Rb₃YBr₆ [No. 148] was studied in DFT (r2SCAN), where its volume equals 41.3 Å³/atom.
ordered Cs₀.₂₅K₀.₇₅HO [No. 1] was studied in DFT-PBEsol, where its volume equals 14.5 Å³/atom.
Ba₂IrNi [No. 160] was studied in r2SCAN+D3(BJ), where its density ρ equals 6.630 g/cm³, its mean NN distance equals 2.827 Å, its lattice parameter a equals 4.254 Å, its lattice constant c equals 25.20 Å and its mean distance d_avg of the 6 nearest atoms from the Ba site equals 3.199 Å.
Within MS0, InGa₅P₄As₂ [No. 156] is found to have a harmonic mean of the directional hole effective masses of 0.244 mₑ.
CdAlF₆ [No. 148] was studied in r2SCAN+SOC, where its volume equals 12.5 Å³/atom.
Within hybrid DFT (HSE06), Ti2RhAl5 [Cmmm] (remark: doubtful: it includes the strain energy of another functional's geometry) is found to have a ΔEf of -0.65 eV atom⁻¹.
Within DFT (r2SCAN), WSi₂C₃ [No. 156] is found to have a ΔEf of 0.06 eV atom⁻¹.
Sc₂AuAl₃ [No. 166] was studied in DFT-PBEsol, where its theoretical bandgap energy equals 0.00 eV.
Within hybrid DFT (HSE06), MnAl₂S₂Se₂ [No. 1] is found to have a density ρ of 3.302 g/cm³, a lattice parameter a of 5.618 Å, a cell length b of 5.651 Å and a lattice constant c of 6.522 Å.
ordered Sn₀.₅Ge₀.₅Se₀.₅Te₀.₅ [No. 99] was studied in MACE-MPA-0 (machine-learned potential) (remark: without LO-TO splitting), where its highest phonon wavenumber at q = 0 (without LO–TO splitting) equals 161 cm⁻¹.
TaRuC [No. 189] was studied in DFT (r2SCAN), where its volume equals 11.7 Å³/atom.
LiPbF₃ [No. 160] was studied in hybrid DFT (HSE06), where its theoretical smallest direct gap equals 5.595 eV.